Simulation summary

| compound | case | theory | remark | min. d(F–Pt), adsorbate F to surface Pt [Å] | largest change in xenon-fluorine bond length on adsorption [Å] |
|---|---|---|---|---|---|
| XeF₂ on an otherwise clean Pt(111) surface | molecular adsorption, coverage 0.94 nm⁻² | r²SCAN+rVV10 | a lower site may have been missed; at best metastable, as a reacted form is lower in r2SCAN+rVV10 | 2.40 | 0.074 |